{"formula": "zirconium monogermanide", "sg": "Cmcm", "case": "neutral Ge self-interstitial, 24-atom cell", "xc": "r2SCAN", "DOS near EF (about ±0.4 eV) [states/eV per atom]": 0.362}
{"formula": "Mg2YGa4", "sg": "C2/c", "case": "(001) surface, 8.7 Å film", "xc": "PET-OMat-S (machine-learned potential)", "γ_surf [J/m^2]": 0.82}
{"formula": "Ba2HgAsBi", "sg": "Cmc21", "case": "(100) surface, 9.6 Å film", "xc": "HSE06", "ionization potential [eV]": 3.51}
{"formula": "In3Pd2", "sg": "P-3m1", "case": "Ag on the Pd site, 1 in 12", "xc": "r2SCAN", "energy of substitution [eV]": 1.25}
{"formula": "rutile tungsten(IV) oxide", "case": "S on the O site, 6.25% S", "xc": "r2SCAN", "remark": "doubtful: the cells may differ in a second way, such as a distortion that only some of them made, so their differences needn't come from the stated change", "DOS near EF (about ±0.4 eV) [states/eV per atom]": 0.291}
{"formula": "AuPd2Ba", "sg": "R-3m", "case": "(11-20) surface, 4.6 Å film", "xc": "PBEsol", "work function Φ [eV]": 3.99}
{"formula": "Ni6Ga2N", "sg": "Fm-3m", "xc": "MACE-MPA-0 (machine-learned potential)", "ν_VRH": 0.368, "longitudinal wave velocity of the polycrystalline aggregate [km/s]": 5.215, "vt (polycrystal) [km/s]": 2.384, "θD from the mean sound velocity [K]": 359.2}
{"formula": "Zr2TiSnO8", "sg": "Pmma", "xc": "r2SCAN+rVV10", "remark": "doubtful: it includes the strain energy of another functional's geometry", "E_mix (ref. ZrTiO4 and ZrSnO4, both Pmma) [meV atom⁻¹]": -1.288}
{"formula": "Au3PtB4", "sg": "C222", "xc": "MVS", "reflectance (589 nm) [%]": 37.76, "index of refraction at 589 nm": 1.454, "optical extinction coefficient at a wavelength of 589 nm": 1.823, "index of refraction at 193 nm": 1.615, "optical extinction coefficient at a wavelength of 193 nm": 1.766}
{"formula": "MnBaP2Se8", "sg": "P-3", "case": "(10-10) surface, 10.5 Å film", "xc": "r2SCAN", "γ_surf [J/m^2]": 0.12}
{"formula": "Sn3Ru4Sc", "sg": "I4/mmm", "case": "As on the Sn site (site 2 of 2), 1 in 12", "xc": "MACE-MPA-0 (machine-learned potential)", "energy of substitution [eV]": 0.27}
{"formula": "InNbTi2", "sg": "Cmcm", "case": "(001) surface, 9.4 Å film", "xc": "mBEEF", "remark": "doubtful: it includes the strain energy of another functional's geometry", "γ_surf [J/m^2]": 1.83}
{"formula": "La2H5", "sg": "I41/amd", "case": "neutral H self-interstitial, 28-atom cell, H-rich", "xc": "SevenNet-l3i5 (machine-learned potential)", "formation enthalpy [eV]": -0.36}
{"formula": "AuAgCs2Cl4F2", "sg": "Fmmm", "xc": "r2SCAN", "volume [Å3/atom]": 27.0}
{"formula": "TaHf2Ge2", "sg": "P4/mbm", "xc": "SevenNet-0 (machine-learned potential)", "K0 [GPa]": 155}
{"formula": "NbTaGe", "sg": "Pnma", "case": "Si on the Ge site, 1 in 8", "xc": "r2SCAN", "energy of substitution [eV]": -0.50}
{"formula": "CaAl4", "sg": "I4/mmm", "case": "Cd substituting for Ca, 1 in 9", "xc": "AM05", "DOS near EF (about ±0.4 eV) [states/eV per atom]": 0.361}
{"formula": "CaPdBN", "sg": "P4/nmm", "case": "(100) surface, 9.3 Å film", "xc": "r2SCAN", "mean nearest-neighbour distance [angstrom]": 1.827, "separation of the film's two opposite outermost atomic planes [angstrom]": 7.575, "minimum distance between any two atoms [angstrom]": 1.327}
{"formula": "Al8Co4RhIr3", "sg": "P4/mmm", "xc": "MACE-MPA-0 (machine-learned potential)", "volume [Å3/atom]": 12.8}
{"formula": "NiFe2As", "sg": "I4/mmm", "xc": "r2SCAN", "DOS near EF (about ±0.2 eV) [states/eV per atom]": 0.362, "mean Fermi velocity ⟨vF⟩ [10⁵ m/s]": 4.872, "spin polarization near the Fermi level [%]": -8.34, "largest atomic spin magnetic moment [Bohr magnetons]": 2.890}
{"formula": "GeSi2", "sg": "Pmna", "case": "neutral vacancy on the Si sublattice (next to 1 Ge and 3 Si), 24-atom cell", "xc": "r2SCAN", "mean radial shift ⟨Δr⟩ of the defect's first neighbours (negative if inward) [angstrom]": -0.528, "largest host-atom relaxation distance [angstrom]": 2.121}
{"formula": "InSc2N3", "sg": "Pmmn", "case": "(100) surface, 9.6 Å film", "xc": "r2SCAN", "mean nearest-neighbour distance [angstrom]": 2.129, "separation of the film's two opposite outermost atomic planes [angstrom]": 8.090, "minimum distance between any two atoms [angstrom]": 2.040}
{"formula": "Al3GaIn3As7", "sg": "Imm2", "case": "neutral vacancy on the Al sublattice (site 2 of 3), 28-atom cell, from the pure elements", "xc": "LDA", "remark": "doubtful: it includes the strain energy of another functional's geometry", "formation enthalpy [eV]": 4.00}
{"formula": "Sn2CdZnO6", "sg": "R3", "xc": "B1WC", "E_mix (ref. CdSnO3 and ZnSnO3, both R3c) [meV atom⁻¹]": 14.32}